Calculated properties

RPBE-D3//r2SCAN+rVV10 gives AlMe2Cl adsorbed on α-cristobalite SiO2(101) with 4.9 NH2 per nm² (molecular adsorption, coverage 0.61 nm⁻²) (remark: not checked against measurements; counts from the monomer, though the vapour can be largely dimers; the surface is metastable, as it has a lower form) an adsorption energy E_ads (negative = exothermic) of -1.62 eV.